Simulation summary

PBEsol run on cubic InNb6Sb (Pm-3, no. 200) finished: Allen–Dynes log-average phonon frequency (SOC included) = 15.3 meV, intrinsic London penetration depth including spin-orbit interaction = 85 nm, ξ0 (clean limit, with SOC) = 9.0 nm, superconducting gap anisotropy on the Fermi surface including spin-orbit coupling = 35 %, electron–phonon coupling constant times mean square phonon energy, including spin–orbit coupling = 370 meV²
PBEsol run on rhombohedral InTe4Y2 (R-3m, no. 166) finished: Allen–Dynes log-average phonon frequency (SOC included) = 7.5 meV, intrinsic London penetration depth including spin-orbit interaction = 156 nm, ξ0 (clean limit, with SOC) = 36 nm, superconducting gap anisotropy on the Fermi surface including spin-orbit coupling = 49 %, electron–phonon coupling constant times mean square phonon energy, including spin–orbit coupling = 85 meV²
PBEsol run on rhombohedral Hf4Mo7Ta (R-3m, no. 166) finished: Allen–Dynes log-average phonon frequency (SOC included) = 17.7 meV, electron–phonon coupling constant times mean square phonon energy, including spin–orbit coupling = 111 meV²